formula	space group	method	result
La4MgTi3O12	P-1	r2SCAN+U	effective mass of holes at an angle of 23° to [1−11] 4.6 m0; effective mass of holes at an angle of 16° to [011] 5.4 m0; effective mass of holes at an angle of 18° to [110] 15 m0
Cu6FeSnS8	F-43m	r2SCAN	first-neighbor distance r(Cu–S) 2.26 Å; first-neighbor distance r(Fe–S) 2.26 Å; first-neighbor distance r(Sn–S) 2.41 Å